Simulation summary

trigonal AlIn5Sb6 in P3m1, #156
functional: DFT (PBEsol)
volume: 33.7 Å³/atom